Simulation summary

r²SCAN predicts that an O atom (bonded to 1 Ga and 3 Zn; 3.73 Å from the defect) at an O vacancy (charge 0; the missing O was bonded to 2 In and 1 Ga; nearest metals Ga at 1.2 Å, In at 1.8 Å, In at 2.6 Å, Ga at 3.3 Å and Zn at 3.6 Å) in low-density amorphous InGaZnO4 (5.53 g/cm³) (remark: not checked against measurements; a learned potential made the glass; with the core hole its sign may differ) has an initial-state oxygen 1s core-electron binding energy minus its mean value in the film without defects of -0.28 eV and an O 1s binding energy shift in the initial-state approximation, relative to the same atom without the defect of 0.02 eV.

PBEsol gives the band of the O-H stretch of weakly hydrogen-bonded OH bonded to Si (2 modes per cell) at the reacting site after the step O-H* + Si(nPr)Cl3 → O-SiCl3* + C3H8 on α-cristobalite SiO2(101) with 4.9 single silanols per nm² (1.6 nm² cell) (remark: the product may have lower forms) an average length of the stretching bonds of 0.979 angstrom.

RPA+rSE@PBEsol//r2SCAN+rVV10 predicts that HBr on an a-HfO2 surface with an OH density of 6.7 nm⁻² (0.84 intact molecules per nm²) (remark: not checked against measurements; one small patch, and a learned potential made the glass; at best metastable, as a reacted form is lower in r2SCAN+rVV10) has an E_ads (negative for stable adsorption) of -0.43 eV.